We ran vdW-DF-C09 on Pb3CdS4 [Imma] and found that its CBM effective mass is 0.26 m0. We ran HSE06 on alpha-rhombohedral B and found that its CBM effective mass is 1.18 m0. Measurements on B (β-rhombohedral, R-3m) find an electron mass of 4.5 m_e.